Calculated properties

At the PET-OMat-S (machine-learned potential) level, HfPtSi2 in Pmn21 (biaxial ε_∥ = +1.5%, (100) plane) shows a volume of 15.9 Å³/atom. At the DFT (LDA) level, GeSb2S4 in I-4m2 (P = 4 GPa) shows a lattice constant a of 5.295 Å, a lattice constant c of 10.41 Å, a density of 5.055 g/cm³, a mean distance to the nearest neighbour of 2.608 Å and a mean distance from the S site to its first shell of neighbours of 2.642 Å. At the DFT-r2SCAN level, MgLa2O4 in I4/mmm (biaxial ε_∥ = +1.6%, (001) plane) shows a strain normal to the (001) plane of -1.127 %. At the DFT-r2SCAN level, Ge5Si11 in Pm (biaxial ε_∥ = -2%, (010) plane) shows an energy relative to the unstrained cell of 11.46 meV/atom and a mean in-plane stress, positive in tension of -4.457 GPa. According to HSEsol, an ultrathin sheet of Bi2Sb4Te9 has a computed smallest direct gap of 1.311 eV. At the Stillinger-Weber (force field) level, CdHgZn3Te5 in Cm (under uniaxial strain of +2% in the [001] direction) shows a volume of 30.6 Å³/atom. At the DFT-PBE level, CoAgSnSb in Pmn21 shows a lattice constant a of 3.260 Å, a lattice constant b of 8.746 Å, a lattice constant c of 5.547 Å, a density of 8.554 g/cm³ and a mean distance to the nearest neighbour of 2.655 Å. At the LAK level, MgHf2O5 in Cmcm (remark: doubtful) shows a hole mass (harmonic mean over directions) of 1.089 m_e. According to DFT-r2SCAN, PbZr3O4F6 in Fm-3m (P = 16 GPa) has a volume of 10.8 Å³/atom. At the DFT-PBEsol level, Ge3Si in P-4m2 shows a formation energy of 0.01 eV/atom. According to DFT (LDA), In6P5As in C222 (biaxial ε_∥ = +2.4%, (001) plane) has a computed band gap of 0.00 eV. According to EAM (force field), MoNi2Al in Fm-3m has a bulk modulus of 126 GPa. At the MACE-MPA-0 (machine-learned potential) level, MgZnIn4O8 in F-43m shows a lowest optical phonon at the zone centre (negative if imaginary) of 74.51 cm⁻¹. According to PET-OMAD-S (machine-learned potential), HfTi3Si3Ge in Pm (+3.6% biaxial (010) strain at constant perpendicular cell length) has an energy relative to the unstrained cell of 36.32 meV/atom and a mean in-plane stress, positive in tension of 9.707 GPa. According to DFT-PBEsol, Fe3NiB4 in Pmn21 (+1.5% biaxial strain in the (100) plane) (remark: doubtful) has an energy relative to the unstrained cell of 4.628 meV/atom. According to vdW-DF-C09, Cu2AgIn in F-43m (using the Li2AgIn cell parameters) has a density of states within about 0.2 eV of the Fermi level of 0.287 states/eV per atom and a mean Fermi velocity of 12.37 10⁵ m/s.